Simulation summary

At the optB88-vdW//rev-vdW-DF2 level, the decomposition of surface-bound CH3CC to surface-bound CH2CC and hydrogen adatom on Ru(10-11) (remark: the same calculation in rev-vdW-DF2 missed its lab check) shows an Ea from the adsorbed reactant of 0.76 eV.
At the rev-vdW-DF2 level, the decomposition of surface-bound SiCH3 to surface-bound CH3 and silicon adatom on Mo(110) (remark: this method missed its lab check) shows an Ea from the adsorbed reactant of 1.19 eV.
At the rev-vdW-DF2 level, the reaction SiBr4* → SiBr3* + Br* on Si-terminated hexagonal MoSi2(10-11) (remark: this method missed its lab check; the surface itself rearranges) shows an Ea from the adsorbed reactant of 0.52 eV and a transition-state energy relative to the gas-phase reactant of -0.01 eV.
At the optB88-vdW//rev-vdW-DF2 level, bond cleavage in MoO(NH2)Cl3* yielding MoO(NH2)Cl2* and Cl* on the Mo/N-terminated (001) facet of β-phase Mo2N (remark: the same calculation in rev-vdW-DF2 missed its lab check) shows an Ea from the adsorbed reactant of 0.15 eV.
At the r²SCAN+rVV10//rev-vdW-DF2 level, the reaction TiCp(NH)Cl* → TiCp(NH)* + Cl* on N/Ti-terminated TiN(100) (remark: the same calculation in rev-vdW-DF2 missed its lab check) shows an Ea from the adsorbed reactant of 1.00 eV.
According to optB88-vdW//rev-vdW-DF2, the decomposition of surface-bound CH2CO to surface-bound CH2C and oxygen adatom on Rh(111) (remark: the same calculation in rev-vdW-DF2 missed its lab check) has an Ea from the adsorbed reactant of 1.34 eV and a transition-state energy relative to the gas-phase reactant of -0.37 eV.
According to r²SCAN+rVV10//rev-vdW-DF2, the reaction RuO* → Ru* + O* on Ru/Si-terminated CsCl-type RuSi(110) (remark: the same calculation in rev-vdW-DF2 missed its lab check) has an Ea from the adsorbed reactant of 0.45 eV.
At the optB88-vdW//rev-vdW-DF2 level, the reaction SiHOC(CH3)(CHC(CH3)(O))* → SiOC(CH3)(CHC(CH3)(O))* + H* on Ni(111) (remark: the same calculation in rev-vdW-DF2 missed its lab check) shows an Ea from the adsorbed reactant of 0.48 eV.
According to r²SCAN+rVV10//rev-vdW-DF2, the decomposition of surface-bound CH3OH to surface-bound CH2OH and hydrogen adatom on Ir(211) (remark: the same calculation in rev-vdW-DF2 missed its lab check) has an Ea from the adsorbed reactant of 0.39 eV and a transition-state energy relative to the gas-phase reactant of -0.72 eV.
At the r²SCAN+rVV10//rev-vdW-DF2 level, I loss from SiI2* to give SiI* and I* on Si-terminated C49-TiSi2(021) (a axis shortest, b axis longest) (remark: the same calculation in rev-vdW-DF2 missed its lab check; an adsorbate has partly split; the saddle has no imaginary mode on a rigid slab) shows an Ea from the adsorbed reactant of 0.00 eV.
At the optB88-vdW//rev-vdW-DF2 level, the reaction CH3CH* → CH3C* + H* on Si-terminated MnP-type RhSi(011) (axes b < a < c) (remark: the same calculation in rev-vdW-DF2 missed its lab check) shows an Ea from the adsorbed reactant of 1.33 eV.
At the RPBE//rev-vdW-DF2 level, the reaction Al(N(CH3)2)F* → AlF* + N(CH3)2* on Al/Co-terminated CoAl(110) shows an Ea from the adsorbed reactant of 0.70 eV.
According to r²SCAN+rVV10//rev-vdW-DF2, Ni(CH2CHCH2)(ads) → Ni(CH2CHCH)(ads) + H(ads) on NiSi(111) with mixed Ni/Si termination (remark: the same calculation in rev-vdW-DF2 missed its lab check; the barrier may be too low, as DFT didn't follow the whole path) has an Ea from the adsorbed reactant of 1.22 eV.